Nb3Mo(PO4)6 (No. 146)
functional: r²SCAN+U shifted to the HSE06 gap
index of refraction at 589 nm for light polarized perpendicular to the c-axis: 1.92
refractive index n in the crystallographic c direction at λ = 589 nm: 1.81

radium aluminum selenide (RaAl2Se4) (No. 97)
functional: r²SCAN+rVV10 shifted to the HSE06 gap
index of refraction at 589 nm for light polarized perpendicular to the c-axis: 2.25
refractive index n in the crystallographic c direction at λ = 589 nm: 2.32

lithium barium calcium phosphide (Li2BaCaP2) (No. 164)
functional: r²SCAN shifted to the HSE06 gap
index of refraction at 589 nm for light polarized perpendicular to the c-axis: 3.08
refractive index n in the crystallographic c direction at λ = 589 nm: 3.48

barium cobalt vanadium oxide (BaCoV2O8) (No. 147)
functional: r²SCAN+U shifted to the HSE06 gap
index of refraction at 589 nm for light polarized perpendicular to the c-axis: 2.44
refractive index n in the crystallographic c direction at λ = 589 nm: 2.38

MnGe13Si17P (Pm)
functional: r²SCAN shifted to the HSE06 gap
principal index of refraction at λ = 589 nm with vibration direction 15° from c: 4.11
refractive index for 589 nm light polarised parallel to the b-axis: 4.26
n (λ = 589 nm, E at 15° to a): 4.29

Cu3Mn2F12·12H2O (No. 2)
functional: r²SCAN+U shifted to the HSE06 gap
real part of the refractive index at 589 nm with the electric field 30° off the b axis: 1.49
principal index of refraction at λ = 589 nm with vibration direction 31° from c: 1.50
n (λ = 589 nm, E at 5° to a): 1.57

La2GeO2S3 (No. 62)
functional: r²SCAN shifted to the HSE06 gap
refractive index along the a axis at 589 nm: 2.42
refractive index for 589 nm light polarised parallel to the b-axis: 2.48
refractive index n in the crystallographic c direction at λ = 589 nm: 2.34

yttrium scandium telluride (YSc3Te6) (No. 11)
functional: r²SCAN+rVV10 shifted to the HSE06 gap
refractive index for 589 nm light polarised parallel to the b-axis: 3.98
n (λ = 589 nm, E at 47° to a): 4.06
principal index of refraction at λ = 589 nm with vibration direction 27° from c: 4.59

Gd2CF2 (P-3m1)
functional: r²SCAN shifted to the HSE06 gap
index of refraction at 589 nm for light polarized perpendicular to the c-axis: 3.47
refractive index n in the crystallographic c direction at λ = 589 nm: 2.82

NiAl2TeO6 (C2/c)
functional: r²SCAN+U shifted to the HSE06 gap
refractive index for 589 nm light polarised parallel to the b-axis: 1.97
refractive index at 589 nm normal to the bc plane: 2.01
refractive index n in the crystallographic c direction at λ = 589 nm: 2.07

lead iron bromide (PbFeBr5) (No. 15)
functional: r²SCAN+U+rVV10 shifted to the HSE06 gap
n (λ = 589 nm, E at 12° to a): 2.23
refractive index for 589 nm light polarised parallel to the b-axis: 2.29
principal index of refraction at λ = 589 nm with vibration direction 18° from c: 2.37

Na4BaP2 (R-3m)
functional: r²SCAN+rVV10 shifted to the HSE06 gap
index of refraction at 589 nm for light polarized perpendicular to the c-axis: 3.21
refractive index n in the crystallographic c direction at λ = 589 nm: 3.41